Simulation summary

1. AA-stacked bilayer WS2 (parallel, AbA AbA), with -2% biaxial strain applied, stacking notation starts at the bottom, capitals mark anions: HSE06-D3(BJ) on r²SCAN+rVV10 geometries (remark: not checked against measurements; sensitive to the layer spacing, which this method didn't relax) relative stacking energy (AbA BcB set to zero) 116.94 meV per unit cell